First-principles data

formula, symmetry, case, method, remark, result
α-cristobalite SiO2(101) with 4.9 single silanols per nm², -, "reaction O-SiH2(NEt2)* + OH → O-SiH(NEt2)* + H2O (hydrogen abstraction by a radical; following O-H* + SiH2(NEt2)2 → O-SiH2(NEt2)* + HNEt2; the grafted Si is bonded to one O of the surface), 1.63 nm² cell", r²SCAN+rVV10, not checked against measurements; no saddle was found, "activation barrier (from the start of the path) 0.00 eV; overall barrier for reaction and desorption, taken as the largest uphill energy difference from any earlier to any later state 0.64 eV"
gaseous InCl2(NH3), -, name: amminedichloroindium, r²SCAN-D4//ωB97X-D3(BJ), not checked against measurements, vertical ionisation energy (VIE) 8.12 eV; IE_ad 7.09 eV; vertical first electron affinity 1.79 eV; EA (adiabatic) 2.58 eV; vertical detachment energy (VDE) of the anion 3.29 eV
monoclinic HfO2, "P21/c, monoclinic", "nitrogen-on-oxygen substitution (N_O), charge -1, at a 4-fold site of O, C1 symmetry, atom: the defect's N, with 4 Hf and 2 O as neighbours", r²SCAN, -, largest eigenvalue of the on-site force-constant matrix (all other atoms held fixed) 23.6 eV/Å²; second-largest eigenvalue of the single-atom Hessian (all other atoms frozen) 18.1 eV/Å²; lowest eigenvalue of the single-atom Hessian (all other atoms frozen) 15.7 eV/Å²
tetragonal perovskite PbTiO3, -, cobalt-on-titanium substitution (Co_Ti), r²SCAN with HSE06 band edges, such peaks were too low in GaN; this method missed its lab check on levels, PL peak position for radiative hole capture by the -2 charge state 0.80 eV
the reaction MoH2Cp2(g) + 10 HCOOH(g) → Mo(s) + 20 CO(g) + 16 H2(g), -, -, ωB97M-V with measured sublimation enthalpies, this method missed its lab check, reaction enthalpy at 298 K 14.19 eV
SiC, "P63mc, hexagonal", "Al substituting for C at the (0001) triple Shockley-type stacking fault, (5,3) in Zhdanov notation,, 4H, Zhdanov sequence towards the Si face, q = -1", r²SCAN (VASP), not checked against measurements; uncertain by about 0.01 eV from the potential step across the fault, energy change on moving the guest from a bulk cubic site on its lower-energy side of the polar fault to the site nearest the fault plane (negative if bound) 0.010 eV
Pd substituting for one Sc atom at a depth of 4.9 Å in Al/Sc-terminated Al3Sc(111), -, -, rev-vdW-DF2, this method missed its lab check on pure metals, substitution energy of Pd for Sc relative to bulk Pd and bulk Sc 1.25 eV
O vacancy in amorphous In–Ga–Zn–O with a cation ratio In:Ga:Zn of 3:1:1, -, S1 (168-atom structural model), HSE06 + transition-state theory with r²SCAN prefactors, a learned potential made the glass; not checked against measurements, "effective activation energy of defect diffusion, charge state +2, 100 to 400 °C 1.50 eV; log10 of the Arrhenius prefactor of the diffusivity in cm²/s for charge +2 between 100 and 400 °C -0.1"
reaction TaF(OH)(g) + e⁻ → Ta(OH)⁺(g) + F(g) + 2e⁻, -, -, PBE0-D3(BJ)//ωB97X-D3(BJ), not checked against measurements; a ground state's spin is unsure, 0 K thermochemical limit for the reaction 13.43 eV
gas-phase dissociation Co(CO)2(NO)(NCMe)⁻ → Co(CO)2(NCMe) + NO⁻, -, NCMe: acetonitrile, ωB97M-V//ωB97X-D3(BJ), not checked against measurements; spin-contaminated; the ion is at best metastable, dissociation energy at 0 K 1.71 eV
ligand-exchange pathway from BCl3 + Al(CH3)3 to BCl2CH3 + Al(CH3)2Cl in the gas phase, -, -, CCSD(T)//ωB97X-D3(BJ), not checked against measurements, heat of reaction ΔH at 298 K -114.7 kJ mol⁻¹
Si2N2O, "Cmc21, orthorhombic", "fluorine-vacancy pair (F_O–V_Si), charge -1, spin 1, about C1 symmetry, nucleus: Si with 1 O at 1.63 Å and 3 N at 1.69 to 1.74 Å, 1.69 Å from the atom with the most spin", DD-PBE0 on HSE06 geometries, -, Voronoi spin population of the atom 0.007 electrons